PBEsol ΔSCF on r²SCAN+rVV10 geometries gives a surface Ti atom (bonded to 5 O, and to O of the adsorbate; 1.0 Å below the adsorbate-free surface's top heavy atom) beside the adsorbed product of the step H2O → OH* + H* (H2O dissociates at a bond to H) on TiO2(110) (rutile, clean surface) (adsorbate coverage of 0.87 per nm²) (remark: its calibration, in a metal, may not carry over; the product may have lower forms; less sure, as electrons probably drifted into a level that the hole pulls down; less sure for a transition metal in a compound) a BE(Ti 2p3/2) relative to E_vac of the surface prior to adsorption (single-line experimental calibration) of 463.61 eV. r²SCAN ΔSCF on r²SCAN+rVV10 geometries predicts that a surface Ti atom (bonded to 9 Ti, and to O and C of the adsorbate; level with the adsorbate-free surface's top heavy atom; one of 3 alike) beside reacted acetic acid (split into C2H3O (on Ti) and OH (on Ti)) on clean (0001) surface of titanium (adsorbate coverage of 0.84 per nm²) (remark: its lab check passed, but had no case like this; other products may be lower) has a BE(Ti 2p3/2) relative to the Fermi edge with single-line experimental calibration of 453.71 eV, a titanium 2p3/2 core-electron binding energy shift (ΔCEBE) from the same level in the substrate of -0.02 eV, a Ti 2p3/2 core-level shift excluding final-state screening, relative to the same line of the substrate of 0.06 eV and a final-state relaxation term in BE(Ti 2p3/2) − BE(substrate Ti 2p3/2) of -0.08 eV. RPBE ΔSCF on r²SCAN+rVV10 geometries predicts that a surface Ti atom (bonded to 8 Si, and to F of the adsorbate; level with the adsorbate-free surface's top heavy atom) beside intact adsorbed CF3 on pristine (001) facet of C54-type TiSi2 (adsorbate coverage of 0.64 per nm²) (remark: its lab check passed, but had no case like this; the thin slab distorts; the surface is metastable, as it has a lower form; its calibration, in a metal, may not carry over) has a BE(Ti 2p3/2) relative to the Fermi edge with single-line experimental calibration of 453.94 eV. RPBE ΔSCF on r²SCAN+rVV10 geometries gives a surface Ti atom (bonded to 5 N, and to Si of the adsorbate; level with the adsorbate-free surface's top heavy atom) beside the adsorbed product of the step SiH4 → SiH3* + H* on clean TiN(100) surface (adsorbate coverage of 0.86 per nm²) (remark: its lab check passed, but had no case like this; the program warned about the relaxation's electronic state; its calibration, in a metal, may not carry over; the product may have lower forms) a BE(Ti 2p3/2) relative to the Fermi edge with single-line experimental calibration of 454.83 eV.